The reaction Ru(dmbd)(CO)3 → C9H9O3Ru* + H* (by C-H scission, on the surface's metal atoms; Ru(dmbd)(CO)3 = tricarbonyl(2,3-dimethylbutadiene)ruthenium) on 0.25 ML O(hcp)/Ru(0001) in the (2×2) phase (at a gas pressure of 10 Pa, in a 1.01 nm² simulation cell) was studied in transition-state theory on r2SCAN+rVV10 (remark: this method missed its lab check on sticking probabilities; with estimated vibrations), where its log10 of the prefactor of the reaction from the adsorbed state in s⁻¹ (250 °C) equals 13.1 and its log10 of the rate constant of the reaction from the adsorbed state in s⁻¹ (250 °C) equals -3.7.
Within transition-state theory on r2SCAN+rVV10, the reaction HfI4 → HfI3* + I* at a full inhibitor layer of acetic acid (bound by AcOH → C2H3O2* + ½ H2; 6.7 per nm²) on bare Cu(111) (1.48 nm² cell, gas at 10 Pa) (remark: not checked against measurements; a higher saddle may lie on the way; from a constrained structure, not a true saddle; the inhibitors move aside, over an unknown barrier; the top may be a constrained point on the way into the layer; with estimated vibrations) is found to have a log10 of the prefactor of the reaction from the adsorbed state in s⁻¹ (250 °C) of 12.1 and a log10 of the rate constant of the reaction from the adsorbed state in s⁻¹ (250 °C) of 6.7.
The reaction Mo(PhEt)2 → C16H19Mo* + H* (by C-H scission; Mo(PhEt)2 = bis(ethylbenzene)molybdenum) at a full inhibitor layer of butylphosphonic acid (bound by BuPO3H2 → PC4H10O3* + ½ H2; 5.4 per nm²) on clean W(110) (at a gas pressure of 10 Pa, in a 1.48 nm² simulation cell) was studied in transition-state theory on r2SCAN+rVV10 (remark: not checked against measurements; from a constrained structure, not a true saddle; with estimated vibrations), where its log10 of the prefactor of the reaction from the adsorbed state in s⁻¹ (250 °C) equals 11.6 and its log10 of the rate constant of the reaction from the adsorbed state in s⁻¹ (250 °C) equals -53.8.
The reaction O-[C5H15N2Si]* + MoO2Cl2 → O-MoOCl2(O[C5H15N2Si])* at a full inhibitor layer of tris(dimethylamino)(methyl)silane (bound by SiMe(NMe2)3 + H* → SiC5H15N2* + C2H7N; 1.4 per nm²) on amorphous SiO2 with 4.1×10¹⁴ OH/cm² (at a gas pressure of 10 Pa, in a 1.45 nm² simulation cell) was studied in transition-state theory on r2SCAN+rVV10 (remark: not checked against measurements; a higher saddle may lie on the way; an unconfirmed saddle; one patch of a glass that a learned potential made; other bonds change too; the slab has a lower form; with estimated vibrations), where its log10 of the prefactor of the reaction from the adsorbed state in s⁻¹ (400 °C) equals 13.2 and its log10 of the rate constant of the reaction from the adsorbed state in s⁻¹ (400 °C) equals 9.2.
Within transition-state theory on r2SCAN+rVV10, the reaction O-[C3H9Si]* + HfCp(NMe2)3 → O-Hf(C5H5)(NMe2)2* + [C3H9Si]NMe2 (HfCp(NMe2)3 = (cyclopentadienyl)tris(dimethylamido)hafnium) at a full inhibitor layer of (dimethylamino)trimethylsilane (bound by SiMe3(NMe2) + H* → SiC3H9* + C2H7N; 2.5 per nm²) on amorphous HfO2 with 6.7 OH per nm² (1.19 nm² cell, gas at 10 Pa) (remark: not checked against measurements; a higher saddle may lie on the way; from a constrained structure, not a true saddle; one patch of a glass that a learned potential made; the true top may be higher; with estimated vibrations) is found to have a log10 of the prefactor of the reaction from the adsorbed state in s⁻¹ (250 °C) of 8.1 and a log10 of the rate constant of the reaction from the adsorbed state in s⁻¹ (250 °C) of -16.5.
Within transition-state theory on r2SCAN+rVV10, the reaction Ru(tmm)(CO)2* + H2 → RuH(CO)2(tmm·H)* (and then RuC6H8O2 leaves to the gas) on amorphous Si3N4 with 4.3 NH2 and 4.3 NH per nm², carrying the product of Ru(tmm)(CO)3 → Ru(tmm)(CO)2* + CO (1.16 nm² cell, gas at 10 Pa) (remark: not checked against measurements; its edge-sharing tetrahedra may be unusually reactive; one patch of a glass that a learned potential made; the slab has a lower form) is found to have a log10 of the prefactor of the reaction from the adsorbed state in s⁻¹ (250 °C) of 12.0 and a log10 of the rate constant of the reaction from the adsorbed state in s⁻¹ (250 °C) of 2.4.
Within transition-state theory on r2SCAN+rVV10, the reaction Mo(NMe2)4 → C8H23MoN4* + H* (by C-H scission; Mo(NMe2)4 = tetrakis(dimethylamido)molybdenum) at a full inhibitor layer of aniline (bound by aniline → C6H6N* + ½ H2; 2.6 per nm²), less one molecule per cell, on clean Mo(110) (at a gas pressure of 10 Pa, in a 1.54 nm² simulation cell) (remark: not checked against measurements; its electronic state is in doubt; with estimated vibrations) is found to have a log10 of the prefactor of the reaction from the adsorbed state in s⁻¹ (250 °C) of 9.4 and a log10 of the rate constant of the reaction from the adsorbed state in s⁻¹ (250 °C) of 4.9.
The reaction HfCl4 → HfCl3* + Cl* at a full inhibitor layer of butanethiol (bound by BuSH + OH* → C4H9S* + H2O; 5.6 per nm²) on Cu native-oxide surrogate, Cu2O(100) with 5.6 bridging OH per square nanometer (at a gas pressure of 10 Pa, in a 1.43 nm² simulation cell) was studied in transition-state theory on r2SCAN+rVV10 (remark: not checked against measurements; from a constrained structure, not a true saddle; with estimated vibrations), where its log10 of the prefactor of the reaction from the adsorbed state in s⁻¹ (250 °C) equals 12.5 and its log10 of the rate constant of the reaction from the adsorbed state in s⁻¹ (250 °C) equals -21.5.
Within transition-state theory on r2SCAN+rVV10, the reaction Hf(MeCp)2Me2 → Hf(MeCp)2Me* + Me* (Hf(MeCp)2Me2 = dimethylbis(methylcyclopentadienyl)hafnium) on amorphous Al2O3 with 7.2×10¹⁴ OH/cm² (at a gas pressure of 10 Pa, in a 2.22 nm² simulation cell) (remark: this method missed its lab check on sticking probabilities; a lower path may exist; includes a surface proton's move; one patch of a glass that a learned potential made; the slab has a lower form; with estimated vibrations) is found to have a log10 of the prefactor of the reaction from the adsorbed state in s⁻¹ (250 °C) of 11.0 and a log10 of the rate constant of the reaction from the adsorbed state in s⁻¹ (250 °C) of 1.4.